DFT results

Within r²SCAN, an O atom (bonded to 2 In and 2 Zn; 3.71 Å from the defect) at interstitial H (charge -1; as a hydroxyl; nearest metals Zn at 2.7 Å, In at 2.8 Å, Ga at 2.8 Å, In at 3.0 Å and Zn at 3.1 Å) in low-density amorphous InGaZnO₄ (5.24 g/cm³) (remark: not checked against measurements; a learned potential made the glass; metals trap two of the electrons, and in HSE06 such forms are almost never as stable as charge +1; includes a lasting rearrangement of the glass; without the cell's charged background, about 0.2 eV higher per unit of positive charge; with the core hole its sign may differ) is found to have an O 1s binding energy shift in the initial-state approximation, relative to the O mean in the pristine film of -0.50 eV and an initial-state chemical shift of the O 1s XPS binding energy from the same atom's defect-free value of 0.11 eV.